compound; space group; system; functional; remark; result; expt.
PtNi5; Cmmm; -2% uniaxial strain along [001]; MACE-MPA-0 (machine-learned potential); -; cell volume per atom 12 A^3/atom; -
Co2OS; P3m1; -; MACE-MPA-0 (machine-learned potential); doubtful: it relaxed to a cell whose proportions differ from the given one's by over 8%; "G_VRH 21.37 GPa; VRH Young's modulus 58.30 GPa; elastic modulus C11 97.23 GPa; elastic modulus C12 54.72 GPa; elastic modulus C13 59.29 GPa; elastic modulus C33 105.2 GPa"; -
In2Al2PAs3; Cm; -2.4% uniaxial strain along [010], other dimensions held; PBEsol; -; "avg. NN distance rNN 2.448 Å; minimum first-shell coordination distance d_min of P 2.385 Å; distance from P to its farthest first-shell neighbor 2.545 Å"; -
HfTi4N5; I4/m; -2.4% uniaxial strain along [100]; GFN1-xTB (tight binding); -; "E(ε) − E(0) 5.060 meV atom⁻¹; uniaxial stress (tension positive) -7.645 GPa"; -
NbMo; R-3m; -; PBEsol; -; formation energy per atom 0.3 eV/atom; -
In3P2As; Pmm2; -; r²SCAN; -; distance from As to its farthest first-shell neighbor 2.632 Å; -
hexagonal mercury oxide; -; -; PBE+D3(BJ); -; formation energy per atom -0.3 eV/atom; formation enthalpy -90.18 kJ/mol (trigonal, 298.15 K)
Li2Co3B2; Pbam; -; PBE; -; magnetic moment per atom 0.0 Bohr magnetons per atom; -
ordered Cd0.5Zn0.5S; P63mc; -1% biaxial strain in the (10-10) plane; PBEsol; -; electron effective mass m* 0.14 m_e; -
ordered GaAs0.25P0.75; Amm2; -; AM05; doubtful: it includes the strain energy of another functional's geometry; formation energy per atom -0.4 eV/atom; -
SnSSe; C2/m; -; PBE+D3(BJ); -; cell volume per atom 24 A^3/atom; -
SiGe11; P3m1; -; GFN1-xTB (tight binding); -; cell volume per atom 24 A^3/atom; -